An O atom (bonded to 3 In and 1 Ga; 3.20 Å from the defect) at interstitial H (charge +1; as a hydroxyl; nearest metals Ga at 2.4 Å, Ga at 2.5 Å, In at 2.6 Å, In at 2.6 Å and In at 2.7 Å) in amorphous In-Ga oxide (In:Ga = 1:1) was studied in HSE06 on r²SCAN geometries (remark: such values missed their lab check; a learned potential made the glass), where its ¹⁷O NMR quadrupolar coupling parameter C_Q equals -3.38 MHz.
Within transition-state theory with Eckart tunneling on CCSD(T)//ωB97X-D3(BJ), the insertion reaction SiH2Cl2 + SiHCl → SiH2ClSiHCl2 in the gas phase (remark: the same calculation in ωB97M-V missed its lab check on rates; overstated, as the saddle lies below the reactants; may be far slower at low pressure) is found to have a log₁₀ of the second-order rate constant (cm³ molecule⁻¹ s⁻¹) in the infinite-pressure limit at 100 °C of -15.9, a log₁₀ of the second-order rate constant (cm³ molecule⁻¹ s⁻¹) in the infinite-pressure limit at 200 °C of -15.5, a log₁₀ of the second-order rate constant (cm³ molecule⁻¹ s⁻¹) in the infinite-pressure limit at 300 °C of -15.3 and a log₁₀ of the second-order rate constant (cm³ molecule⁻¹ s⁻¹) in the infinite-pressure limit at 400 °C of -15.1.
A hydroxyl's O at interstitial H (charge +1) in InGaZnO4 (amorphous, quench rate = 3 K/ps) was studied in r²SCAN with a full core hole (remark: such values missed their lab check; a learned potential made the glass; some sites include a lasting rearrangement of the glass), where its mean change in the O K-edge absorption threshold of each atom on introducing the defect, over the 3 O atoms bonded to 2 In equals 1.85 eV, its E_onset(defect) − E_onset(defect-free) for the O K edge of the same atom, averaged over the 5 sites bound to 2 In and 1 Zn equals 1.93 eV, its E_onset(defect) − E_onset(defect-free) for the O K edge of the same atom, averaged over the 4 sites bound to 1 In and 1 Ga equals 1.95 eV, its average defect-induced shift in the absorption onset of the O K edge, same atom with and without the defect, for the 3 absorbing sites bonded to 1 In, 1 Ga and 1 Zn equals 1.46 eV, its E_onset(defect) − E_onset(defect-free) for the O K edge of the same atom, averaged over the 3 sites bound to 1 In and 1 Zn equals 1.47 eV and its E_onset(defect) − E_onset(defect-free) for the O K edge of the same atom, averaged over the 4 sites bound to 1 In and 2 Zn equals 1.77 eV.
Within r²SCAN, a Ga atom (bonded to 4 O at 1.80 to 1.91 Å) in amorphous oxide of Ga and Zn in the atomic ratio 2:1 (sample 4, generated by quenching, no defect introduced) (remark: such values missed their lab check; a learned potential made the glass) is found to have a quadrupole interaction constant C_Q of the ⁷¹Ga nucleus of 17.2 MHz and an asymmetry parameter of the nuclear quadrupole interaction of 0.65.